## β-phase Si3N4(0001) with mixed surface termination, 6.0 NH2 plus 6.0 NH per nm², etch step (*N)2SiF2 + H2(g) → (*N)SiHF2 + *NH (H2 breaking the Si-N back bond; once the site has reacted with 1 HF; the site also has a dative bond to *NH2), 1.50 nm² cell
transition-state theory on HSE06-D3(BJ)//r²SCAN+rVV10 results
remark: r2SCAN+rVV10 missed its lab check on barriers
log10 of the rate of crossing the barrier in s⁻¹ (from the gas at 1 Torr, per free site, 25 °C): -24.9
log10 of the rate of crossing the barrier in s⁻¹ (from the gas at 1 Torr, per free site, 250 °C): -12.7
log10 of the rate of crossing the barrier in s⁻¹ (from the gas at 1 Torr, per free site, 600 °C): -6.3

## slab model of the orthorhombic Pca21 Hf0.5Zr0.5O2 (001) surface (free-standing, 6 cation layers), polar axis c, Hf and Zr in alternate planes, with 1 × (NH2⁻ added on the positive face and H⁺ added on the negative face) per 26 Å² cell
r²SCAN+rVV10 results
remark: not checked against measurements
mean bond length in cation layer 1 (counted from the polarization's positive face): 2.086 Å
mean bond length in cation layer 2 (counted from the polarization's positive face): 2.143 Å
mean bond length in cation layer 3 (counted from the polarization's positive face): 2.141 Å
mean bond length in cation layer 4 (counted from the polarization's positive face): 2.141 Å
mean bond length in cation layer 5 (counted from the polarization's positive face): 2.140 Å
mean bond length in cation layer 6 (counted from the polarization's positive face): 2.100 Å

## clean (110) surface of molybdenum, Si atom (in SiH; bonded to H, and to 3 Mo of the surface) of reacted SiH2Cl2 (split into SiH2 (on Mo) and 2 × Cl (on Mo)), coverage 0.89 per nm²
RPBE ΔSCF on r²SCAN+rVV10 geometries results
remark: its lab check passed, but had no case like this; other products may be lower
core-level Si 2p3/2 binding energy (from the Fermi level, calibrated to one measured line): 99.08 eV

## the gas-phase dissociative electron attachment e⁻ + HfCl3(OH) → HfCl2(OH)⁻ + Cl
PBE0-D3(BJ)//ωB97X-D3(BJ) results
remark: not checked against measurements
thermochemical threshold energy at 0 K: 4.26 eV

## Ga1 In1 O4 Zn1 in P2/m, missing zinc atom paired with gallium on the zinc site, Ga and Zn ordered in rows, charge 0, spin 1/2, about Cs symmetry, nucleus: Zn with 4 O at 1.96 to 2.02 Å, 4.38 Å from the atom with the most spin
PBEsol on HSE06 geometries results
remark: this charge is never the stable one; the isotropic part lacks core polarization
isotropic ⁶⁷Zn hyperfine coupling a: -3.92 MHz
axial ⁶⁷Zn hyperfine coupling b (A∥ = a + 2b): 1.02 MHz

## the gas-phase reaction Co(iPr-amd)2 + HF → CoF(iPr-amd) + HiPr-amd, iPr-amd: N,N'-diisopropylacetamidinato
ωB97M-V//PBE0-D3(BJ) results
remark: not checked against measurements
reaction enthalpy at 298 K: 25.9 kJ/mol
Gibbs energy of reaction at 298 K and 1 bar: 6 kJ/mol
Gibbs energy of reaction at 500 K and 1 bar: -9 kJ/mol
Gibbs energy of reaction at 700 K and 1 bar: -24 kJ/mol

## the gas-phase reaction BH2(OSiMe3) → BH2 + OSiMe3
ωB97M(2)//PBE0-D3(BJ) results
remark: not checked against measurements
bond dissociation enthalpy at 298 K: 640.7 kJ/mol

## a (001) superlattice of rutile TiO2 and SiO2, 2 and 2 cation planes in turn, stress-free, space group P21, the ideal rutile cell's axes a ≤ b, single domain at 0 K and fixed strain
DFT-PBEsol results
remark: the same calculation in r2SCAN+rVV10 missed its lab check; functionals disagree on whether it's polar; the cell is polar, so this may be a frozen ferroelectric's response; undoped rutile TiO2 comes out much too soft
mean static permittivity: 272
static permittivity normal to the layers: 27.2
static permittivity along a: 433
static permittivity along b: 356
static permittivity along c: 27.1